DFT results

Q: What does SCAN give for an ordered AlAs<sub>0.5</sub>Sb<sub>0.5</sub>(11-20) slab (R3m) (4.2 Å thick layer) (remark: doubtful: it includes the strain energy of another functional's geometry)?
A: The surface energy is 0.6 J/m2.

Q: What does GGA-PBEsol give for a Mo<sub>3</sub>Nb<sub>2</sub>(110) slab (I4/mmm) (6.7 Å thick layer)?
A: The surface energy is 3.0 J/m2.

Task: estimate the PET-OMat-S (machine-learned potential) result for a CGeSi(010) slab (Imm2) (3.4 Å thick layer).
Answer: surface energy 0.8 J/m2

Q: What does GGA-PBE give for a MoN<sub>2</sub>V(10-10) slab (P-3m1) (9.7 Å thick layer)?
A: The surface energy is 2.0 J/m2.

Task: estimate the PET-OMAD-S (machine-learned potential) result for a rocksalt tantalum monocarbide(001) slab (Fm-3m) (11.1 Å thick layer).
Answer: surface energy 1.6 J/m2
Measurements on TaC (phase not stated) find a mean surface energy of 1.29 J/m² (1373 K).

Q: What does GGA-PBEsol give for the (11-20) surface of LiNiOS (P3m1) (7.5 Å film)?
A: The surface energy is 1.1 J/m2.

Task: estimate the MACE-MPA-0 (machine-learned potential) result for a Cu<sub>3</sub>Zn(110) slab (Pmmm) (8.4 Å thick layer).
Answer: surface energy 1.0 J/m2

Task: estimate the GGA-PBE result for a CrB-type strontium monosilicide(001) slab (8.1 Å thick layer).
Answer: surface energy 0.7 J/m2

Task: estimate the GGA-PBEsol result for a D019 Mg<sub>3</sub>Sn(0001) slab (7.8 Å thick layer).
Answer: surface energy 0.6 J/m2

Task: estimate the GGA-PBEsol result for an ordered In<sub>0.5</sub>Ga<sub>0.5</sub>As(11-20) slab (P3m1) (6.2 Å thick layer).
Answer: surface energy 0.5 J/m2

Q: What does r²SCAN give for an ordered Ta<sub>0.5</sub>Nb<sub>0.5</sub>C(110) slab (P4/mmm) (8.9 Å thick layer) (remark: doubtful: it includes the strain energy of another functional's geometry)?
A: The surface energy is 1.5 J/m2.

Q: What does PET-OMAD-S+D3(BJ) (machine-learned potential) give for the (0001) surface of ilmenite-type MgSnO3 (R-3) (14.1 Å film)?
A: The surface energy is 1.4 J/m2.

Q: What does SevenNet-0 (machine-learned potential) give for an AlO<sub>3</sub>Y(11-20) slab (P3m1) (6.6 Å thick layer)?
A: The surface energy is 0.2 J/m2.

Q: What does GGA-PBEsol give for a HfSiTi(001) slab (Cmcm) (10.7 Å thick layer)?
A: The surface energy is 1.6 J/m2.

Q: What does r²SCAN give for an As<sub>3</sub>In<sub>5</sub>N<sub>2</sub>(11-20) slab (R3m) (5.9 Å thick layer) (remark: doubtful: it includes the strain energy of another functional's geometry)?
A: The surface energy is 0.5 J/m2.

Q: What does DFT-LDA give for a β-tin(100) slab (I4<sub>1</sub>/amd) (14.8 Å thick layer) (remark: doubtful: it includes the strain energy of another functional's geometry)?
A: The surface energy is 0.6 J/m2.
In experiments on Sn (I41/amd), the mean surface energy is 0.68 J/m² (at the melting point).

Task: estimate the GGA-PBEsol result for a PbCl2-type thorium(IV) sulfide(001) slab (Pnma) (8.6 Å thick layer).
Answer: surface energy 0.7 J/m2

Q: What does GGA-PBEsol give for a cuprite dicopper oxide(111) slab (9.8 Å thick layer)?
A: The surface energy is 0.9 J/m2.

Task: estimate the GGA-PBEsol result for a NbTi<sub>3</sub>(100) slab (I4/mmm) (8.0 Å thick layer) (remark: doubtful: it includes the strain energy of another functional's geometry).
Answer: surface energy 1.9 J/m2

Q: What does GGA-PBEsol give for a MoN<sub>2</sub>Zr(11-20) slab (P-6m2) (7.3 Å thick layer)?
A: The surface energy is 2.3 J/m2.

Task: estimate the GGA-PBE result for a CWZr(11-20) slab (P3m1) (4.7 Å thick layer).
Answer: surface energy 2.5 J/m2

Task: estimate the RPBE result for an α-calcium hydride(010) slab (5.3 Å thick layer) (remark: doubtful: it includes the strain energy of another functional's geometry).
Answer: surface energy 0.5 J/m2

Task: estimate the GGA-PBE result for a B2 CoFe(110) slab (Pm-3m) (10.0 Å thick layer).
Answer: surface energy 2.3 J/m2

Task: estimate the PBE+D3 result for a CdSeTeZn(11-20) slab (R3m) (4.3 Å thick layer).
Answer: surface energy 0.4 J/m2

Q: What does r2SCAN+rVV10 give for a MnP-type nickel monosilicide(100) slab (Pnma) (5.1 Å thick layer) (remark: doubtful: it includes the strain energy of another functional's geometry)?
A: The surface energy is 2.5 J/m2.

Task: estimate the PBEsol+D3(BJ) result for the (100) surface of CaLaAlO4 (I4mm) (9.3 Å film) (remark: doubtful: it includes the strain energy of another functional's geometry).
Answer: surface energy 1.8 J/m2

Task: estimate the GGA-PBE result for a Th2S3-type titanium sesquioxide(100) slab (Pnma) (15.8 Å thick layer).
Answer: surface energy 1.2 J/m2

Task: estimate the GGA-PBE result for a chromium mononitride(11-20) slab (P-6m2) (5.4 Å thick layer).
Answer: surface energy 2.5 J/m2

Q: What does GGA-PBEsol give for a nickel hydride(110) slab (Fm-3m) (9.1 Å thick layer)?
A: The surface energy is 2.0 J/m2.

Q: What does GGA-PBEsol give for a Ge<sub>2</sub>HfNi(100) slab (Pmn2<sub>1</sub>) (7.8 Å thick layer)?
A: The surface energy is 1.5 J/m2.

Task: estimate the r²SCAN result for a Mg<sub>2</sub>O<sub>3</sub>Zn(11-20) slab (P-3m1) (7.5 Å thick layer).
Answer: surface energy 2.2 J/m2

Q: What does DFT-LDA give for a CGe<sub>2</sub>Si(11-20) slab (R3m) (5.3 Å thick layer)?
A: The surface energy is 1.1 J/m2.